First-principles data

## Si replacing Hf near the interface of an amorphous HfO2 layer on amorphous In3GaZn2O8, at a depth of 1.5 Å in amorphous HfO2 from interface 1, 6-fold coordinated by O
r²SCAN results
remark: one site in one model; shallow levels aren't counted
stable charge across the gap of amorphous In3GaZn2O8: 0.00 e